Simulation summary

## Ba5Sb4 in Cmce
r2SCAN and r2SCAN+rVV10 results
max. polar LO freq.: 134 cm^-1